First-principles data

HSE06 gives Be(Zr) in zircon (ZrSiO4) (remark: a charge may not be stable; the host's gap may be too narrow) a transition level above valence band (+3/+2) of 0.22 eV and a transition level below conduction band (+3/+2) of 6.24 eV.

HSEsol predicts that Nb on Hf's site next to Sc on Hf's site in monoclinic HfO2 (P21/c) (in its lowest form at each charge) (remark: not checked against measurements) has a transition level above valence band (0/-1) of 4.10 eV, a pressure coefficient of the transition level's height above the valence band (0/-1) of 27 meV/GPa and a pressure coefficient of the transition level's depth below the conduction band (0/-1) of -16 meV/GPa.

DD-r2SCAN predicts that a nearest-neighbor Ga(Al)–O(i) pair in sapphire (Al2O3) (lowest-energy configuration for each charge state) (remark: not checked against measurements) has a transition level above valence band (+1/0) of 2.27 eV, a pressure coefficient of the transition level's height above the valence band (+1/0) of -11 meV/GPa and a pressure coefficient of the transition level's depth below the conduction band (+1/0) of 62 meV/GPa.

DD-r2SCAN predicts that Cu(Zn) in ZnSe (zinc selenide) (spin state with total moment 1 μB for defect charge 0 and 0 μB for defect charge -1) has a transition level above valence band (0/-1) of 0.86 eV and a transition level below conduction band (0/-1) of 1.95 eV. As measured, ZnSe (F-43m) has a defect level above the valence band of 0.72 eV (single crystal, for Cu, acceptor, Cu on Zn site, neutral to singly negative) and a defect level below the conduction band of 1.98 eV (single crystal, for Cu, acceptor, Cu on Zn site, singly negative to neutral).

HSE06 gives substitutional fluorine on the sulfur sublattice of a suspended 2H-WS2 monolayer at 2% compressive biaxial strain (remark: such values missed their lab check) a transition level above valence band (+1/0) of 1.23 eV, a transition level below conduction band (+1/0) of 1.32 eV, a transition level relative to the vacuum level (+1/0) of -4.80 eV, a transition level above valence band (0/-1) of 2.18 eV, a transition level below conduction band (0/-1) of 0.37 eV and a transition level relative to the vacuum level (0/-1) of -3.86 eV.

DD-RSH-CAM gives Ta(Si) in orthorhombic Si2CN4 (Aea2) (remark: spin-orbit coupling matters here, and is left out; less sure for a partly filled d or f shell; a charge may not be stable; the carriers may be the host's own; this method missed its lab check) a transition level above valence band (-3/-4) of 7.33 eV and a transition level below conduction band (-3/-4) of 0.13 eV.

r²SCAN predicts that a nearest-neighbor Sb(Ge)–Vac(Ge) pair in Ge (lowest-energy configuration for each charge state) (remark: the spin is unsure) has a transition level above valence band (-1/-2) of 0.28 eV, a pressure coefficient of the transition level's height above the valence band (-1/-2) of -1 meV/GPa and a pressure coefficient of the transition level's depth below the conduction band (-1/-2) of 47 meV/GPa.

DD-r2SCAN gives a nearest-neighbor C(O)–Mg(Zr) pair in monoclinic ZrO2 (lowest-energy configuration for each charge state) (remark: its two charges lie on unlike sites or axes; not checked against measurements) a transition level above valence band (+2/0) of 3.86 eV, a pressure coefficient of the transition level's height above the valence band (+2/0) of 9 meV/GPa and a pressure coefficient of the transition level's depth below the conduction band (+2/0) of -8 meV/GPa.

DD-RSH-CAM gives Ta(i) in rhombohedral Bi3SbTe6 (R-3m) (ordered alloy) (remark: a lower state may be missing; spin-orbit coupling matters here, and is left out; less sure for a partly filled d or f shell; a charge may not be stable; an unsure finite-size correction; this method missed its lab check) a transition level above valence band (+5/+3) of 0.07 eV and a transition level below conduction band (+5/+3) of 0.50 eV.

r²SCAN predicts that Hf on Si's site next to a vacancy of N in β-Si3N4 (P63/m) (on the N site with 3 Si neighbours at a mean 1.73 Å, net spin 0 μB at charge +3 and 1 μB at charge +2, in a metastable form at charge +2) (remark: one charge is never the lowest (negative U); one charge would lose its carrier to a band; this method missed its lab check) has a transition level above valence band (+3/+2) of -0.23 eV and a transition level below conduction band (+3/+2) of 5.22 eV.

HSE06 predicts that a nearest-neighbor Sn(Si)–Vac(Si) pair in α-quartz SiO2 (P3_221) (net magnetization 1 μB (q = -1), 0 μB (q = -2), metastable geometry for q = -2) (remark: the same atoms are lower as another defect; it has rearranged away from the named sites) has a transition level above valence band (-1/-2) of 3.76 eV and a transition level below conduction band (-1/-2) of 4.07 eV.

DD-r2SCAN gives Pt on Sn's site in rutile SnO2 (P42/mnm) (net spin 1 μB at charge +1 and 0 μB at charge 0) a transition level above valence band (+1/0) of 1.24 eV and a transition level below conduction band (+1/0) of 2.75 eV.

HSE06 gives Li(Zr) in ordered Hf0.5Zr0.5O2 (P-1) (ordered alloy) (remark: a charge may not be stable; the host's gap may be too narrow) a transition level above valence band (+1/0) of 1.51 eV, a transition level below conduction band (+1/0) of 3.93 eV, a transition level above valence band (0/-1) of 1.59 eV and a transition level below conduction band (0/-1) of 3.86 eV.

r2SCAN with HSE06 band edges gives C(La) in rhombohedral perovskite AlLaO3 (remark: r2SCAN misplaces the host's 4f levels; the host's gap may be too narrow; this method missed its lab check) a transition level above valence band (+1/-1) of 3.01 eV, a transition level below conduction band (+1/-1) of 2.31 eV, a transition level above valence band (-1/-2) of 4.23 eV and a transition level below conduction band (-1/-2) of 1.09 eV.

HSE06 predicts that Fe on La's site in hexagonal La2O3 (P-3m1) (net spin 6 μB at charge +1 and 5 μB at charge 0) (remark: the host itself traps this carrier about as well) has a transition level above valence band (+1/0) of 0.69 eV and a transition level below conduction band (+1/0) of 4.55 eV.

HISS predicts that a Cu substitutional on B in zinc blende boron nitride (total magnetic moment 3 μB for q = +1 and 2 μB for q = 0) (remark: this method missed its lab check) has a transition level above valence band (+1/0) of 0.92 eV and a transition level below conduction band (+1/0) of 5.74 eV.

DD-r2SCAN gives a nearest-neighbor Au(Si)–B(Si) pair in Si (spin state with total moment 2 μB for defect charge 0 and 3 μB for defect charge -1) (remark: the spin is unsure; the pair isn't bound at some charges) a transition level above valence band (0/-1) of 0.54 eV and a transition level below conduction band (0/-1) of 0.61 eV.

DD-r2SCAN predicts that a nearest-neighbor Ga(In)–O(i) pair in cubic In2O3 (lowest-energy configuration for each charge state) (remark: not checked against measurements) has a transition level above valence band (+1/0) of 1.52 eV, a pressure coefficient of the transition level's height above the valence band (+1/0) of -10 meV/GPa and a pressure coefficient of the transition level's depth below the conduction band (+1/0) of 46 meV/GPa.

r2SCAN with HSE06 band edges + a polaron self-interaction correction predicts that Na(Sr) in Aurivillius-phase Ta2Bi2SrO9 (Cmc2_1) (remark: a charge may not be stable; the host's gap is unsure; the carriers probably lie mostly on the host's atoms; this method missed its lab check) has a transition level above valence band (0/-1) of 0.77 eV and a transition level below conduction band (0/-1) of 3.00 eV.

HSE06 gives a nearest-neighbor Cl(O)–Fe(Ga) pair in monoclinic Ga2O3 (lowest-energy configuration for each charge state) (remark: not checked against measurements) a transition level above valence band (+1/0) of 3.00 eV, a pressure coefficient of the transition level's height above the valence band (+1/0) of 15 meV/GPa and a pressure coefficient of the transition level's depth below the conduction band (+1/0) of 31 meV/GPa.

r²SCAN predicts that a nearest-neighbor Ca(Al)–H(i) pair in AlN (aluminum nitride) (spin state with total moment 1 μB for defect charge +1 and 0 μB for defect charge 0) (remark: this method missed its lab check) has a transition level above valence band (+1/0) of 0.05 eV and a transition level below conduction band (+1/0) of 4.86 eV.

G0W0@r2SCAN + r2SCAN relaxation energies predicts that Bi on Nb's site in B-Nb2O5 (C2/c) (remark: spin-orbit coupling matters here, and is left out; the host's gap is unsure; not converged with the cell's size; not checked against measurements) has a transition level above valence band (0/-2) of 2.19 eV.

HSE06 gives a nearest-neighbor Be(Si)–Ti(Si) pair in 4H-SiC (lowest-energy configuration for each charge state) (remark: not checked against measurements) a transition level above valence band (-1/-2) of 1.08 eV, a pressure coefficient of the transition level's height above the valence band (-1/-2) of -3 meV/GPa and a pressure coefficient of the transition level's depth below the conduction band (-1/-2) of 5 meV/GPa.

DD-RSH-CAM gives Au(i) in trigonal NbLiO3 (remark: a lower state may be missing; spin-orbit coupling matters here, and is left out; less sure for a partly filled d or f shell; the guest may have taken a host atom's site; this method missed its lab check) a transition level above valence band (+3/+1) of 2.92 eV and a transition level below conduction band (+3/+1) of 3.27 eV.

HISS predicts that Fe(Hf) in zircon-type HfSiO4 (spin state with total moment 6 μB for defect charge 0 and 5 μB for defect charge -1) (remark: the spin is unsure; this method missed its lab check) has a transition level above valence band (0/-1) of 1.17 eV and a transition level below conduction band (0/-1) of 7.04 eV.

DD-RSH-CAM predicts that Cr(i) in cubic ordered AlSb0.75As0.25 (P-43m) (ordered alloy) (remark: a lower state may be missing; spin-orbit coupling matters here, and is left out; less sure for a partly filled d or f shell; a charge may not be stable; this method missed its lab check) has a transition level above valence band (+2/+1) of 0.16 eV and a transition level below conduction band (+2/+1) of 1.31 eV.

PBEsol on r2SCAN geometries predicts that an excess Co atom in borophosphosilicate glass with B/Si = 3/14 and P/Si = 2/14 (energetically preferred site of each cell, arithmetic mean over cells) (remark: not checked against measurements; the glass is a bond-switching model) has a transition level above valence band (+2/+1) of 1.40 eV, a transition level above valence band (+1/0) of 3.04 eV and a transition level above valence band (0/-1) of 3.25 eV.

r²SCAN predicts that a-SiO2 (low density) containing one interstitial Ir atom (energetically preferred site of each cell, arithmetic mean over cells) (remark: not checked against measurements; the glass is a bond-switching model) has a transition level above valence band (+2/+1) of 1.01 eV, a transition level above valence band (+1/0) of 1.97 eV and a transition level above valence band (0/-1) of 4.48 eV.

DD-r2SCAN gives a nearest-neighbor As(B)–As(B) pair in cubic BAs (lowest-energy configuration for each charge state) (remark: not checked against measurements) a transition level above valence band (+1/0) of 1.01 eV, a pressure coefficient of the transition level's height above the valence band (+1/0) of -2 meV/GPa and a pressure coefficient of the transition level's depth below the conduction band (+1/0) of -5 meV/GPa.

r2SCAN+rVV10 gives Al_S in free-standing monolayer 1T-HfS2 (remark: a shallow level, mostly set by the cell's size; depends on the cell's size; such values missed their lab check) a transition level above valence band (+1/0) of 1.39 eV, a transition level below conduction band (+1/0) of 0.24 eV and a transition level relative to the vacuum level (+1/0) of -5.32 eV.

HSE06 gives a nearest-neighbor Vac(Si)–H(i) pair in zinc-blende Si0.5Ge0.5 (alloy with ordered site occupancy, spin-only moment 0 μ_B at charge state +1, 1 μ_B at charge state 0) a transition level above valence band (+1/0) of 0.10 eV and a transition level below conduction band (+1/0) of 0.99 eV.

HSE06 gives Re at the Sn position in inverse spinel zinc orthostannate (P4_122) (remark: spin-orbit coupling matters here, and is left out; less sure for a partly filled d or f shell; the host's gap may be too narrow) a transition level above valence band (+3/+2) of 1.01 eV, a transition level below conduction band (+3/+2) of 2.30 eV, a transition level above valence band (+2/+1) of 1.69 eV, a transition level below conduction band (+2/+1) of 1.62 eV, a transition level above valence band (+1/0) of 2.43 eV and a transition level below conduction band (+1/0) of 0.88 eV.